Relaxed structures from a DFT study of the reaction MoOCl4* → MoOCl3* + Cl* on Mo(321) precovered with 7.2 Cl per nm²

They can include metastable forms and reference structures, such as a clean host or a free molecule. Learned potentials proposed many of the starting structures, and made any amorphous part.

A slab (Cl8Mo66), relaxed in rev-vdW-DF2 with the first 30 atoms held:
74
Lattice="9.9571 0 0 -1.9914 11.1768 0 0 0 25" pbc="T T F"
Mo 0 0 6
Mo 7.966 1.863 6
Mo 5.974 3.726 6
Mo 3.983 5.588 6
Mo 1.991 7.451 6
Mo 0 9.314 6
Mo 2.987 0.532 6.841
Mo 0.996 2.395 6.841
Mo 8.961 4.258 6.841
Mo 6.97 6.121 6.841
Mo 4.978 7.983 6.841
Mo 2.987 9.846 6.841
Mo 5.974 1.065 7.683
Mo 3.983 2.927 7.683
Mo 1.991 4.79 7.683
Mo 0 6.653 7.683
Mo 7.966 8.516 7.683
Mo 5.974 10.379 7.683
Mo 8.961 1.597 8.525
Mo 6.97 3.46 8.525
Mo 4.978 5.322 8.525
Mo 2.987 7.185 8.525
Mo 0.996 9.048 8.525
Mo -0.996 10.911 8.525
Mo 3.983 0.266 9.366
Mo 1.991 2.129 9.366
Mo 0 3.992 9.366
Mo 7.966 5.854 9.366
Mo 5.974 7.717 9.366
Mo 3.983 9.58 9.366
Mo 6.994 0.804 10.192
Mo 4.999 2.671 10.202
Mo 3.009 4.538 10.217
Mo 1.011 6.393 10.247
Mo -0.972 8.233 10.211
Mo 6.987 10.11 10.217
Mo 0.03 1.31 11.035
Mo 7.997 3.167 11.019
Mo 6.015 5.063 11.059
Mo 4.02 6.914 11.105
Mo 2.016 8.76 11.095
Mo 0.047 10.588 11.069
Mo 3.006 1.847 11.859
Mo 1.018 3.712 11.883
Mo -0.975 5.576 11.928
Mo 6.985 7.466 11.909
Mo 5 9.337 11.865
Mo 2.991 11.167 11.889
Mo 6.029 2.405 12.695
Mo 4.058 4.218 12.734
Mo 7.999 9.82 12.707
Mo 8 0.501 12.783
Mo 2.047 6.012 12.826
Mo -0.016 7.886 12.852
Mo 1.012 1.027 13.434
Mo 6.969 4.826 13.445
Mo 8.981 2.946 13.455
Mo 5.045 6.668 13.504
Mo 3.033 8.566 13.565
Mo 0.977 10.431 13.575
Mo 3.979 1.604 14.247
Mo 2.011 3.418 14.202
Mo 6.028 9.142 14.282
Mo 3.803 11.053 14.256
Mo -0.145 5.188 14.386
Mo 7.953 7.197 14.418
Cl 1.018 8.547 15.116
Cl 7.85 0.273 15.436
Cl 2.077 5.504 15.524
Cl 2.233 0.487 15.727
Cl 4.334 7.717 15.67
Cl -0.087 3.042 15.837
Cl 7.578 8.844 16.183
Cl 8.712 5.995 16.418
